When P bound to the C vacancy in AlTi2C (P63/mmc, hexagonal) (P in 6-fold Ti coordination) is calculated with PBEsol on rescaled r2SCAN geometries (remark: not checked against measurements), the interstitial P–vacancy binding energy without zero-point correction (positive = attractive) is 1.69 eV and the zero-point-corrected vacancy binding energy E_bind of interstitial P (ZPE from r2SCAN, positive when binding is favorable) is 1.66 eV.
We ran r2SCAN+rVV10 on rescaled r2SCAN geometries on P bound to the Al vacancy in NbAl3 (niobium trialuminide) (I4/mmm, tetragonal) (lowest in energy of the symmetry-distinct Al sites, P coordination: 8 Al + 4 Nb) (remark: not checked against measurements; includes the vacancy's move to another kind of site) and found that its interstitial P–vacancy binding energy without zero-point correction (positive = attractive) is 5.95 eV and its zero-point-corrected vacancy binding energy E_bind of interstitial P (ZPE from r2SCAN, positive when binding is favorable) is 5.98 eV.